Relaxed structures from a DFT study of these cases:
- an O dangling bond (backed by two Hf) with Cl in place of the O near the interface of amorphous HfO2 on monolayer MoS2
- an O dangling bond (backed by two Hf) near the interface of amorphous HfO2 on monolayer MoS2

They can include metastable forms and reference structures, such as a clean host or a free molecule. Learned potentials proposed many of the starting structures, and made any amorphous part.

A periodic cell (H7Hf46Mo16O96S32, net moment 1 μB), relaxed in HSE06+D3(BJ):
197
Lattice="12.6898 0 0 0 10.9897 0 0 0 19.6023" pbc="T T T"
S 1.395 1.288 1.534
S 4.551 1.291 1.533
S 7.726 1.29 1.509
S 10.922 1.299 1.542
S 2.976 4.027 1.547
S 6.139 4.03 1.515
S 9.338 4.03 1.517
S 12.512 4.031 1.523
S 1.403 6.786 1.515
S 4.558 6.791 1.517
S 7.727 6.786 1.498
S 10.922 6.781 1.497
S 2.989 9.546 1.52
S 6.148 9.538 1.533
S 12.517 9.546 1.503
S 9.334 9.555 1.535
Mo 7.735 3.126 3.041
Mo 6.151 5.87 3.042
Mo 9.32 5.875 3.031
Mo 12.507 5.87 3.047
Mo 1.403 8.616 3.047
Mo 7.732 8.612 3.047
Mo 10.933 8.614 3.031
Mo 2.975 0.375 3.076
Mo 6.146 0.376 3.063
Mo 9.315 0.389 3.057
Mo 12.502 0.367 3.069
Mo 1.394 3.117 3.081
Mo 4.567 3.12 3.072
Mo 10.92 3.135 3.069
Mo 2.984 5.871 3.062
Mo 4.568 8.618 3.06
S 1.379 1.276 4.606
S 4.564 1.289 4.612
S 7.726 1.305 4.59
S 10.892 1.295 4.599
S 2.989 4.045 4.614
S 6.163 4.046 4.587
S 9.316 4.054 4.583
S 12.501 4.059 4.6
S 1.399 6.788 4.592
S 4.577 6.783 4.591
S 7.739 6.784 4.576
S 10.903 6.784 4.561
S 2.979 9.521 4.601
S 6.156 9.528 4.602
S 9.333 9.513 4.553
S 12.512 9.512 4.576
H 9.03 10.117 6.671
H 11.267 7.448 6.931
H 8.981 3.421 7.136
O 2.438 2.036 7.213
O 12.025 2.587 7.34
O 11.865 10.673 7.263
O 9.118 10.797 7.343
H 6.27 5.468 7.436
O 12.123 7.533 7.358
Hf 10.696 1.203 7.536
O 1.56 4.785 7.611
O 6.684 6.335 7.557
O 3.595 6.659 7.625
O 5.293 3.917 7.79
O 4.266 9.824 7.838
O 8.91 2.84 7.906
O 1.867 9.798 7.968
Hf 3.05 0.536 8.32
O 5.128 1.119 8.262
Hf 1.011 2.876 8.325
Hf 3.562 4.773 8.267
O 10.983 5.026 8.348
Hf 12.622 9.305 8.409
O 7.515 9.014 8.498
Hf 0.069 5.846 8.568
Hf 3.214 8.249 8.643
Hf 6.544 2.622 8.658
Hf 5.934 10.253 8.858
O 1.254 7.538 9.07
O 7.457 0.703 9.25
O 1.022 1.143 9.3
Hf 7.158 7.084 9.265
O 10.426 0.741 9.435
O 9.061 6.455 9.436
O 10.664 8.868 9.407
Hf 9.063 10.086 9.407
O 2.939 3.239 9.561
O 7.446 4.409 9.564
Hf 9.574 4.431 9.604
O 5.252 8.107 9.587
O 0.555 4.281 9.905
O 3.655 5.587 10.155
O 3.131 0.196 10.328
O 12.154 6.57 10.441
O 0.407 9.726 10.362
O 5.917 2.568 10.526
O 11.075 3.224 10.581
O 3.019 8.309 10.772
O 5.754 10.603 10.792
Hf 10.177 7.379 10.939
O 8.416 8.571 10.862
O 8.52 2.675 11.029
O 6.449 6.244 11.083
Hf 1.134 0.54 11.19
Hf 0.839 7.954 11.185
Hf 10.272 1.597 11.32
Hf 4.574 6.994 11.313
O 8.839 10.961 11.315
Hf 7.071 1.096 11.432
Hf 2.873 4.031 11.419
O 10.221 5.369 11.379
Hf 6.815 4.187 11.552
Hf 12.161 4.705 11.629
Hf 4.005 10.224 11.87
O 1.47 5.483 11.958
O 1.753 2.331 12.083
O 11.607 8.28 12.124
O 12.012 0.795 12.192
O 4.835 4.3 12.264
O 5.188 8.624 12.497
O 2.045 10.274 12.493
Hf 8.238 9.333 12.775
O 6.824 2.468 13.043
O 8.148 4.718 13.046
O 9.245 7.433 13.003
O 1.485 7.917 13.04
O 4.511 0.659 13.067
O 3.742 6.571 13.181
O 7.106 10.915 13.188
O 9.786 1.731 13.298
O 12.287 3.625 13.36
O 9.935 9.868 13.516
O 2.74 4.066 13.651
O 12.176 6.194 13.664
Hf 1.755 6.108 13.994
Hf 11.163 0.392 14.13
Hf 1.292 2.632 14.132
Hf 11.031 7.982 14.058
O 5.995 5.997 14.226
Hf 8.515 3.059 14.287
Hf 4.597 4.521 14.381
Hf 8.034 6.322 14.42
Hf 5.018 7.802 14.355
O 7.161 8.351 14.417
Hf 1.583 9.485 14.384
Hf 5.88 0.933 14.452
O 12.238 9.623 14.529
O 1.671 0.573 14.658
O 3.537 9.136 14.842
O 4.792 2.594 15.147
O 9.984 6.221 15.141
Hf 11.549 4.824 15.173
O 12.424 1.805 15.337
O 0.915 4.595 15.315
O 10.173 3.315 15.446
O 1.361 7.566 15.388
O 7.505 1.832 15.539
O 7.81 4.573 15.526
O 3.426 5.804 15.507
O 5.684 10.331 15.653
O 10.171 0.583 15.8
O 9.952 8.752 15.868
O 2.245 2.626 16.09
O 11.977 6.584 16.422
O 5.196 7.843 16.402
O 7.839 6.979 16.504
Hf 7.031 8.938 16.63
O 1.621 9.719 16.633
Hf 1.262 0.763 16.702
O 5.352 4.461 16.675
Hf 3.858 9.559 16.853
Hf 11.208 2.124 17.026
Hf 4.211 2.506 17.109
Hf 10.172 7.17 17.112
O 8.063 10.561 17.131
O 11.811 4.118 17.151
Hf 0.798 7.771 17.25
O 3.319 0.575 17.292
Hf 1.206 4.023 17.281
Hf 10.249 10.234 17.342
O 12.062 0.165 17.389
Hf 7.271 5.099 17.38
Hf 7.737 1.581 17.506
Hf 3.748 6.072 17.471
O 3.009 7.974 17.828
O 5.792 1.611 17.919
O 1.585 5.966 17.865
O 11.598 8.506 17.94
O 0.527 2.253 17.993
O 3.207 4.037 18.025
O 7.914 3.443 18.143
O 5.598 9.579 18.134
O 9.743 1.27 18.184
O 8.95 8.569 18.246
O 9.213 5.703 18.253
O 5.571 5.81 18.395
H 5.758 10.491 18.419
H 9.616 4.923 18.641
H 8.851 8.455 19.192

A periodic cell (H7Hf46Mo16O96S32, charge -1), relaxed in HSE06+D3(BJ):
197
Lattice="12.6898 0 0 0 10.9897 0 0 0 19.6023" pbc="T T T"
S 1.339 1.351 1.536
S 4.495 1.354 1.529
S 7.671 1.354 1.51
S 10.867 1.363 1.546
S 2.917 4.093 1.548
S 6.081 4.096 1.511
S 9.281 4.09 1.52
S 12.453 4.091 1.527
S 1.347 6.846 1.515
S 7.671 6.846 1.494
S 10.864 6.839 1.496
S 4.496 6.854 1.52
S 2.932 9.607 1.518
S 6.088 9.6 1.527
S 9.276 9.621 1.527
S 12.461 9.609 1.5
Mo 7.676 3.189 3.042
Mo 6.092 5.935 3.038
Mo 9.262 5.937 3.033
Mo 12.449 5.932 3.049
Mo 1.345 8.678 3.045
Mo 7.675 8.674 3.039
Mo 10.875 8.676 3.026
Mo 2.919 0.438 3.075
Mo 6.089 0.438 3.06
Mo 12.447 0.428 3.07
Mo 9.259 0.45 3.058
Mo 1.337 3.179 3.084
Mo 4.511 3.184 3.069
Mo 10.862 3.196 3.075
Mo 2.928 5.934 3.066
Mo 4.51 8.679 3.061
S 9.275 9.572 4.546
S 1.325 1.338 4.609
S 4.51 1.352 4.608
S 7.668 1.366 4.591
S 10.838 1.352 4.604
S 2.935 4.105 4.614
S 6.103 4.112 4.585
S 9.256 4.117 4.587
S 12.444 4.122 4.605
S 4.521 6.847 4.594
S 7.68 6.85 4.573
S 10.845 6.849 4.56
S 1.342 6.852 4.594
S 2.922 9.584 4.599
S 6.102 9.59 4.598
S 12.454 9.57 4.572
H 9.048 10.112 6.674
H 11.258 7.442 6.952
H 9.015 3.41 7.143
O 2.465 2.036 7.228
O 12.05 2.572 7.34
O 11.879 10.661 7.263
O 9.139 10.791 7.346
H 6.289 5.441 7.449
O 12.124 7.524 7.358
Hf 10.714 1.196 7.55
O 1.574 4.774 7.621
O 6.718 6.303 7.553
O 3.612 6.633 7.636
O 5.309 3.895 7.806
O 4.281 9.809 7.822
O 8.942 2.814 7.902
O 1.88 9.788 7.96
Hf 3.071 0.522 8.322
O 5.147 1.098 8.26
Hf 1.027 2.865 8.345
Hf 3.576 4.746 8.29
O 10.986 5.012 8.34
Hf 12.635 9.294 8.413
O 7.546 8.994 8.487
Hf 0.074 5.829 8.573
Hf 3.225 8.237 8.631
Hf 6.57 2.599 8.669
Hf 5.956 10.226 8.846
O 1.263 7.529 9.057
O 7.476 0.679 9.244
O 1.038 1.127 9.308
Hf 7.189 7.063 9.261
O 10.45 0.724 9.443
O 9.088 6.439 9.442
O 10.686 8.855 9.411
Hf 9.082 10.071 9.413
O 2.94 3.228 9.589
O 7.475 4.382 9.566
Hf 9.598 4.412 9.618
O 5.279 8.097 9.561
O 0.532 4.267 9.89
O 3.692 5.556 10.169
O 3.153 0.175 10.322
O 0.43 9.716 10.362
O 5.938 2.539 10.528
O 12.182 6.558 10.45
O 11.088 3.204 10.6
O 3.039 8.294 10.746
O 5.784 10.56 10.778
O 8.434 8.549 10.861
O 8.535 2.644 11.021
Hf 10.201 7.363 10.952
O 6.476 6.223 11.067
Hf 1.16 0.532 11.203
Hf 0.861 7.949 11.184
Hf 10.285 1.576 11.335
Hf 4.608 6.991 11.293
O 8.859 10.94 11.313
Hf 7.083 1.067 11.441
O 10.25 5.355 11.38
Hf 2.945 4.008 11.467
Hf 6.84 4.161 11.57
Hf 12.19 4.686 11.648
Hf 4.033 10.199 11.867
O 1.496 5.424 11.968
O 1.796 2.307 12.104
O 11.631 8.273 12.127
O 12.036 0.775 12.196
O 4.881 4.236 12.276
O 5.195 8.596 12.507
O 2.071 10.257 12.494
Hf 8.253 9.3 12.783
O 4.585 0.646 13.008
O 6.868 2.448 13.046
O 8.191 4.698 13.039
O 9.28 7.411 13.001
O 1.51 7.897 13.033
O 3.74 6.54 13.096
O 7.144 10.889 13.184
O 9.808 1.722 13.309
O 12.322 3.598 13.376
O 9.949 9.848 13.526
O 12.189 6.167 13.649
O 2.781 4.044 13.691
Hf 1.808 6.092 13.996
Hf 11.175 0.378 14.138
Hf 11.057 7.961 14.065
Hf 1.329 2.611 14.152
O 6.025 5.966 14.155
Hf 8.531 3.069 14.314
Hf 4.647 4.48 14.447
Hf 8.047 6.304 14.43
Hf 4.99 7.723 14.357
O 7.174 8.327 14.399
Hf 1.6 9.466 14.392
Hf 5.91 0.906 14.453
O 12.255 9.614 14.525
O 1.706 0.553 14.672
O 3.553 9.114 14.836
O 4.748 2.472 15.097
O 10.007 6.201 15.141
Hf 11.582 4.811 15.181
O 12.449 1.773 15.345
O 0.956 4.594 15.331
O 3.514 5.926 15.439
O 1.348 7.548 15.375
O 7.52 1.821 15.546
O 10.199 3.303 15.461
O 7.803 4.57 15.529
O 5.713 10.32 15.651
O 10.196 0.556 15.816
O 9.979 8.733 15.881
O 2.26 2.609 16.106
O 11.989 6.553 16.426
O 5.239 7.84 16.381
O 5.277 4.45 16.499
O 7.843 6.977 16.486
Hf 7.042 8.936 16.619
O 1.631 9.691 16.638
Hf 1.284 0.738 16.72
Hf 3.872 9.518 16.855
Hf 11.239 2.11 17.036
Hf 4.237 2.474 17.07
Hf 10.179 7.132 17.116
O 11.849 4.096 17.157
O 8.086 10.558 17.169
O 3.323 0.545 17.301
Hf 1.244 4.02 17.303
Hf 0.841 7.718 17.257
Hf 10.264 10.205 17.349
O 12.07 0.15 17.427
Hf 7.136 5.142 17.405
Hf 7.747 1.601 17.517
Hf 3.933 6.005 17.496
O 3.052 7.926 17.796
O 5.792 1.553 17.903
O 1.601 5.933 17.902
O 11.623 8.467 17.947
O 0.558 2.236 18.011
O 3.27 4.009 18.029
O 5.61 9.593 18.126
O 9.745 1.327 18.186
O 7.765 3.466 18.179
O 9.171 5.677 18.229
O 8.979 8.542 18.253
H 5.758 10.528 18.343
O 5.652 6.011 18.468
H 9.533 4.868 18.596
H 8.841 8.387 19.188

A periodic cell (H7Hf46Mo16O96S32, charge +1), relaxed in HSE06+D3(BJ):
197
Lattice="12.6898 0 0 0 10.9897 0 0 0 19.6023" pbc="T T T"
S 1.432 1.245 1.533
S 4.591 1.248 1.536
S 7.765 1.248 1.514
S 10.958 1.258 1.547
S 3.017 3.985 1.548
S 6.182 3.986 1.519
S 9.38 3.99 1.523
S 12.551 3.991 1.525
S 1.441 6.745 1.518
S 4.598 6.749 1.514
S 7.77 6.745 1.504
S 10.964 6.743 1.508
S 3.027 9.504 1.522
S 6.192 9.497 1.54
S 12.554 9.502 1.51
S 9.375 9.512 1.554
Mo 7.777 3.084 3.045
Mo 6.192 5.827 3.044
Mo 9.361 5.833 3.039
Mo 10.974 8.573 3.045
Mo 3.013 0.332 3.076
Mo 6.185 0.335 3.069
Mo 9.352 0.349 3.065
Mo 12.539 0.325 3.07
Mo 1.433 3.075 3.08
Mo 4.608 3.078 3.074
Mo 10.96 3.094 3.073
Mo 3.024 5.829 3.061
Mo 12.548 5.829 3.052
Mo 1.443 8.575 3.051
Mo 4.607 8.577 3.061
Mo 7.771 8.57 3.057
S 1.416 1.233 4.601
S 4.601 1.248 4.614
S 7.763 1.266 4.596
S 10.931 1.255 4.604
S 3.029 4.004 4.615
S 6.203 4.004 4.589
S 9.357 4.012 4.589
S 12.543 4.016 4.602
S 1.441 6.747 4.595
S 4.617 6.741 4.588
S 7.777 6.739 4.582
S 10.944 6.739 4.569
S 3.02 9.481 4.603
S 6.192 9.487 4.607
S 9.371 9.474 4.567
S 12.555 9.474 4.585
H 9.002 10.12 6.679
H 11.292 7.416 6.904
H 8.969 3.409 7.121
O 2.391 1.964 7.166
O 12.018 2.577 7.328
O 11.86 10.664 7.29
O 9.105 10.802 7.348
H 6.273 5.466 7.409
O 12.128 7.506 7.371
Hf 10.689 1.195 7.529
O 6.652 6.347 7.546
O 3.566 6.687 7.54
O 1.535 4.769 7.603
O 5.295 3.925 7.748
O 8.905 2.849 7.908
O 4.253 9.809 7.866
O 1.858 9.767 7.993
Hf 3.564 4.808 8.176
Hf 3.03 0.506 8.325
O 5.104 1.117 8.27
Hf 1.022 2.844 8.274
O 11.023 4.984 8.369
Hf 12.611 9.288 8.425
O 7.487 9.038 8.502
Hf 6.515 2.623 8.643
Hf 0.074 5.848 8.556
Hf 3.212 8.218 8.663
Hf 5.909 10.265 8.884
O 1.252 7.512 9.088
Hf 7.14 7.106 9.241
O 7.434 0.72 9.263
O 1.028 1.139 9.302
O 10.401 0.764 9.44
O 2.964 3.23 9.448
O 9.053 6.458 9.395
O 10.635 8.881 9.405
Hf 9.041 10.111 9.41
O 7.432 4.412 9.541
Hf 9.554 4.435 9.583
O 5.224 8.076 9.599
O 0.689 4.258 10.017
O 3.547 5.647 10.049
O 3.122 0.165 10.338
O 12.095 6.559 10.403
O 0.392 9.693 10.376
O 5.908 2.588 10.521
O 11.077 3.251 10.573
O 3.009 8.285 10.817
O 5.749 10.61 10.828
Hf 10.137 7.397 10.916
O 8.394 8.593 10.861
O 8.508 2.711 11.05
O 6.468 6.265 11.061
Hf 1.108 0.505 11.184
Hf 2.602 4.072 11.222
Hf 0.828 7.894 11.196
Hf 10.259 1.622 11.319
Hf 4.552 6.911 11.318
O 8.811 10.986 11.326
Hf 7.05 1.125 11.44
O 10.156 5.381 11.38
Hf 6.808 4.219 11.515
Hf 12.087 4.745 11.64
O 1.379 5.651 11.926
Hf 3.991 10.197 11.886
O 1.68 2.331 12.034
O 4.779 4.467 12.097
O 11.572 8.256 12.112
O 11.981 0.798 12.194
O 5.181 8.58 12.493
O 2.044 10.293 12.51
Hf 8.197 9.355 12.773
O 6.746 2.519 13.048
O 9.186 7.456 13.017
O 4.467 0.652 13.115
O 8.106 4.739 13.08
O 1.438 7.955 13.065
O 3.701 6.576 13.223
O 7.083 10.958 13.223
O 9.757 1.755 13.301
O 12.241 3.656 13.345
O 2.645 4.102 13.508
O 9.903 9.882 13.503
O 12.14 6.215 13.674
Hf 1.699 6.133 13.987
Hf 10.99 8.007 14.043
Hf 11.133 0.4 14.128
Hf 1.243 2.646 14.09
Hf 4.516 4.547 14.139
O 5.962 5.987 14.243
Hf 8.491 3.075 14.288
Hf 8.006 6.339 14.442
Hf 4.997 7.805 14.362
Hf 1.567 9.508 14.386
Hf 5.845 0.981 14.461
O 7.125 8.364 14.456
O 12.216 9.633 14.524
O 1.625 0.597 14.637
O 3.536 9.159 14.842
O 4.844 2.797 15.22
Hf 11.519 4.851 15.18
O 9.964 6.254 15.156
O 12.387 1.841 15.319
O 0.887 4.604 15.286
O 10.142 3.349 15.447
O 1.408 7.575 15.405
O 7.489 1.852 15.543
O 3.434 5.695 15.513
O 7.797 4.595 15.583
O 5.656 10.375 15.684
O 10.138 0.621 15.796
O 9.946 8.794 15.863
O 2.225 2.64 16.041
O 11.992 6.618 16.414
O 5.161 7.822 16.427
O 7.863 7.011 16.562
Hf 7.013 8.958 16.636
O 1.622 9.753 16.624
Hf 1.232 0.794 16.674
Hf 3.847 9.588 16.848
Hf 11.183 2.151 17.019
Hf 4.158 2.497 17.123
O 11.797 4.146 17.147
O 5.455 4.717 17.114
Hf 10.213 7.24 17.115
O 8.041 10.567 17.136
Hf 1.195 4.038 17.246
O 3.308 0.611 17.285
Hf 0.805 7.812 17.251
Hf 10.244 10.273 17.348
O 12.056 0.195 17.354
Hf 3.69 6.115 17.436
Hf 7.733 1.577 17.505
Hf 7.496 5.117 17.455
O 1.598 5.984 17.828
O 2.985 8.011 17.834
O 5.795 1.704 17.913
O 11.628 8.557 17.93
O 0.517 2.279 17.968
O 3.187 4.043 17.997
O 8.076 3.422 18.135
O 5.581 9.546 18.148
O 9.75 1.241 18.191
O 5.556 5.542 18.343
O 9.37 5.732 18.295
O 8.997 8.611 18.272
H 5.759 10.412 18.532
H 9.857 4.991 18.665
H 8.948 8.544 19.228

A periodic cell (ClH7Hf46Mo16O95S32, charge +3, net moment 1 μB), relaxed in r2SCAN+rVV10:
197
Lattice="12.6898 0 0 0 10.9897 0 0 0 19.6023" pbc="T T T"
S 10.869 6.75 1.545
S 12.477 9.508 1.543
S 1.357 1.269 1.586
S 4.501 1.271 1.608
S 7.662 1.272 1.555
S 10.869 1.276 1.561
S 2.933 4.016 1.642
S 6.077 4.029 1.6
S 9.273 4.015 1.564
S 12.474 4.011 1.57
S 1.371 6.752 1.602
S 7.683 6.756 1.609
S 2.948 9.512 1.609
S 6.081 9.499 1.613
S 9.273 9.519 1.567
S 4.477 6.762 1.697
Mo 6.097 0.349 3.143
Mo 12.446 0.342 3.113
Mo 9.264 0.364 3.095
Mo 7.681 3.103 3.112
Mo 10.865 3.112 3.112
Mo 9.275 5.85 3.115
Mo 12.448 5.848 3.12
Mo 1.348 8.59 3.136
Mo 7.684 8.591 3.131
Mo 10.882 8.591 3.082
Mo 2.919 0.351 3.165
Mo 1.34 3.088 3.164
Mo 4.518 3.094 3.176
Mo 2.922 5.839 3.21
Mo 6.105 5.851 3.173
Mo 4.514 8.595 3.192
S 10.837 1.272 4.642
S 10.853 6.769 4.64
S 9.299 9.502 4.619
S 12.442 9.501 4.643
S 1.308 1.246 4.687
S 4.519 1.255 4.712
S 7.694 1.277 4.667
S 2.929 3.993 4.737
S 6.129 4.007 4.703
S 9.277 4.021 4.664
S 12.431 4.029 4.673
S 1.317 6.767 4.708
S 4.532 6.759 4.75
S 7.715 6.772 4.696
S 2.914 9.505 4.713
S 6.127 9.515 4.718
H 9.007 10.112 6.699
H 8.988 3.463 7.145
H 11.101 7.519 7.077
O 2.491 2.097 7.151
O 12.014 2.596 7.205
O 11.834 10.709 7.185
O 12.03 7.576 7.333
O 9.098 10.836 7.329
H 6.24 5.482 7.423
Hf 10.656 1.238 7.523
O 6.658 6.356 7.514
O 3.573 6.663 7.622
O 1.507 4.84 7.674
O 5.263 3.925 7.797
O 4.288 9.854 7.771
O 8.903 2.851 7.897
O 1.874 9.853 7.886
O 5.151 1.146 8.224
Hf 0.99 2.863 8.209
Hf 3.086 0.561 8.272
Hf 3.554 4.789 8.312
O 10.97 5.02 8.296
Hf 12.622 9.374 8.362
Hf 12.688 5.927 8.518
O 7.551 9.016 8.467
Hf 6.567 2.643 8.633
Hf 3.209 8.296 8.587
Hf 5.961 10.254 8.822
O 1.228 7.609 8.986
O 7.484 0.725 9.229
O 1.008 1.158 9.215
Hf 7.172 7.075 9.24
O 10.477 0.758 9.417
O 9.1 6.495 9.39
O 10.688 8.893 9.377
Hf 9.079 10.104 9.398
O 7.442 4.491 9.525
O 5.273 8.15 9.53
O 2.787 3.299 9.58
Hf 9.555 4.469 9.605
O 0.365 4.135 9.873
O 3.774 5.536 10.188
O 3.148 0.246 10.27
O 0.402 9.797 10.299
O 12.207 6.571 10.427
O 5.941 2.601 10.498
O 11.159 3.274 10.539
O 3.016 8.332 10.692
O 5.761 10.646 10.749
O 8.436 8.603 10.844
Hf 10.194 7.413 10.925
O 8.598 2.746 10.951
Hf 1.152 0.597 11.135
O 6.476 6.294 11.091
Hf 0.845 8.041 11.125
O 8.888 0.014 11.296
Hf 10.319 1.615 11.292
Hf 4.595 7.065 11.267
Hf 7.1 1.111 11.392
O 10.23 5.398 11.362
Hf 3.013 3.983 11.503
Hf 6.841 4.227 11.546
Hf 12.167 4.756 11.733
Hf 4.022 10.287 11.845
O 1.52 5.356 11.896
O 1.826 2.317 12.095
O 11.634 8.32 12.092
O 12.05 0.82 12.162
O 4.928 4.251 12.341
O 2.032 10.271 12.417
O 5.198 8.688 12.453
Hf 8.268 9.355 12.764
O 4.509 0.725 13.034
O 6.894 2.467 12.995
O 8.2 4.729 12.999
O 9.289 7.449 12.968
O 1.501 7.894 12.969
O 3.768 6.594 13.113
O 7.104 10.919 13.135
O 9.822 1.735 13.262
O 12.284 3.573 13.365
O 9.971 9.884 13.506
O 12.184 6.143 13.554
O 2.812 4.054 13.686
Hf 1.809 6.105 13.946
Hf 11.072 7.984 14.043
Hf 11.2 0.405 14.117
Hf 1.344 2.619 14.134
Hf 8.553 3.047 14.238
O 6.027 6.023 14.202
Hf 5.05 7.832 14.302
Hf 1.61 9.489 14.326
Hf 5.903 0.934 14.429
Hf 8.066 6.345 14.352
O 7.191 8.373 14.372
Hf 4.674 4.523 14.465
O 12.268 9.631 14.518
O 1.718 0.577 14.633
O 3.559 9.161 14.788
Hf 11.568 4.803 15.149
O 10.004 6.19 15.088
O 4.843 2.577 15.178
O 0.939 4.599 15.285
O 1.387 7.568 15.318
O 12.464 1.797 15.35
O 7.54 1.821 15.497
O 10.192 3.297 15.452
O 7.82 4.555 15.452
O 3.413 5.851 15.459
O 5.712 10.337 15.621
O 10.199 0.586 15.792
O 9.972 8.748 15.835
O 2.28 2.631 16.094
O 11.995 6.629 16.306
O 5.214 7.856 16.345
O 7.888 6.966 16.424
Hf 7.056 8.919 16.62
O 1.637 9.717 16.592
Hf 1.275 0.755 16.691
O 5.32 4.637 16.665
Hf 3.88 9.563 16.814
Hf 11.227 2.127 17.027
Hf 4.232 2.489 17.114
O 11.834 4.144 17.141
Hf 10.178 7.145 17.059
O 8.094 10.551 17.096
Hf 0.819 7.788 17.187
O 3.34 0.58 17.294
Hf 1.225 4.019 17.26
Hf 7.291 5.068 17.26
Hf 10.272 10.214 17.32
O 12.082 0.152 17.396
Hf 3.746 6.055 17.402
Hf 7.769 1.564 17.459
O 1.612 5.973 17.797
O 3.03 7.975 17.781
O 5.826 1.603 17.922
O 11.609 8.479 17.923
O 0.542 2.256 18
O 3.244 4.053 18.047
O 7.903 3.446 18.101
O 5.608 9.629 18.109
O 9.755 1.272 18.191
O 9.222 5.689 18.214
O 8.939 8.543 18.212
H 5.757 10.569 18.327
H 9.628 4.886 18.562
Cl 5.878 6.534 18.819
H 8.816 8.314 19.139
